We ran SCAN on hexagonal Pd3Ti3GeSi2 (P-62m) (biaxially strained by -1.2% in the (0001) plane) and found that its D(E) averaged from about 0.2 eV below to about 0.2 eV above E_F is 0.492 states/eV per atom.